According to harmonic transition-state theory on optB88-vdW//rev-vdW-DF2, COOH* → CO* + OH* on Al-terminated θ-CuAl2(001) (remark: the same calculation in rev-vdW-DF2 missed its lab check on barriers) has a log10 k_fwd (s⁻¹) at 200 °C of 9.3, a log10 k_fwd (s⁻¹) at 300 °C of 9.9, a log10 k_fwd (s⁻¹) at 400 °C of 10.3 and a log10 of the reverse rate constant in s⁻¹ at 300 °C, per site at unit coverages of 2.7. According to harmonic transition-state theory on rev-vdW-DF2, the reaction Al(CH3)3* + TiBr4* → Al(CH3)3Br* + TiBr3* on the Al-terminated Al3Ti(110) surface (remark: this method missed its lab check on barriers; the program warned about an electronic state) has a log10 of the site-normalized forward rate constant in s⁻¹ at unit coverages, 200 °C of 0.8, a log10 of the site-normalized forward rate constant in s⁻¹ at unit coverages, 300 °C of 3.0, a log10 of the site-normalized forward rate constant in s⁻¹ at unit coverages, 400 °C of 4.5 and a log10 of the reverse rate constant in s⁻¹ at 300 °C, per site at unit coverages of 5.5. At the harmonic transition-state theory on rev-vdW-DF2 level, MoO2I* dissociation to MoO2* + I* at the (321) surface of molybdenum (remark: this method missed its lab check on barriers) shows a log10 k_fwd (s⁻¹) at 200 °C of 10.8, a log10 k_fwd (s⁻¹) at 300 °C of 11.1, a log10 k_fwd (s⁻¹) at 400 °C of 11.2 and a log10 of the reverse rate constant in s⁻¹ at 300 °C, per site at unit coverages of 3.0. According to harmonic transition-state theory on rev-vdW-DF2, the surface reaction AlH3Cl* → AlH3* + Cl* on the Al-terminated γ-TiAl(110) surface (remark: this method missed its lab check on barriers; a bond is so stretched that an adsorbate may be little more than its pieces; the saddle has no imaginary mode on a rigid slab) has a log10 k_fwd (s⁻¹) at 200 °C of 3.9, a log10 k_fwd (s⁻¹) at 300 °C of 5.4 and a log10 k_fwd (s⁻¹) at 400 °C of 6.5. According to harmonic transition-state theory on RPBE//rev-vdW-DF2, the reaction Ru(chd)(CO)3* → Ru(CO)3* + chd* on Ru(0001) precovered with 7.5 H per nm² (1.59 nm² cell, chd: 1,3-cyclohexadiene) (remark: DFT didn't follow the whole path; may be too fast, as any rise to the separated fragments isn't counted) has a log10 k_fwd (s⁻¹) at 200 °C of -3.1, a log10 k_fwd (s⁻¹) at 300 °C of 0.1, a log10 k_fwd (s⁻¹) at 400 °C of 2.4 and a log10 of the reactive sticking coefficient at 300 °C, neglecting site blocking by the layer of -12.9. At the harmonic transition-state theory on rev-vdW-DF2 level, WOI* dissociation to WI* + O* at the (110) surface of tungsten (remark: this method missed its lab check on barriers) shows a log10 k_fwd (s⁻¹) at 200 °C of 3.9, a log10 k_fwd (s⁻¹) at 300 °C of 5.4 and a log10 k_fwd (s⁻¹) at 400 °C of 6.4. According to harmonic transition-state theory on r²SCAN+rVV10//rev-vdW-DF2, the surface reaction Al(acac)(ads) → Al(ads) + acac(ads) on Cu(111) (acac: acetylacetonate) (remark: the same calculation in rev-vdW-DF2 missed its lab check on barriers) has a log10 k_fwd (s⁻¹) at 200 °C of -11.2, a log10 k_fwd (s⁻¹) at 300 °C of -7.0, a log10 k_fwd (s⁻¹) at 400 °C of -4.0 and a log10 of the reverse rate constant in s⁻¹ at 300 °C, per site at unit coverages of 11.4. According to harmonic transition-state theory on RPBE//rev-vdW-DF2, the reaction Ni(EtCp)* → Ni(cyclo[C(CHCH3)CHCHCHCH])* + H* on Ni-terminated δ-Ni2Si(100) (axes b < a < c) (remark: the barrier may be too low, as DFT didn't follow the whole path) has a log10 k_fwd (s⁻¹) at 200 °C of 10.2, a log10 k_fwd (s⁻¹) at 300 °C of 10.7, a log10 k_fwd (s⁻¹) at 400 °C of 11.0 and a log10 of the reverse rate constant in s⁻¹ at 300 °C, per site at unit coverages of 9.0.